Task: estimate the PET-OMat-S (machine-learned potential) result for Cd2PbSiP4 in I-42m.
Answer: polycrystalline shear modulus in the Voigt-Reuss-Hill approximation 28.59 GPa, VRH-averaged elastic modulus E 73.65 GPa, c11 81.94 GPa, c12 44.90 GPa, c13 45.43 GPa and c33 86.46 GPa

Task: estimate the r2SCAN+D3(BJ) result for InSbSe2Te in No. 156.
Answer: polycrystalline shear modulus in the Voigt-Reuss-Hill approximation 16.51 GPa, VRH-averaged elastic modulus E 42.79 GPa, c11 79.78 GPa, c12 31.38 GPa and c13 17.21 GPa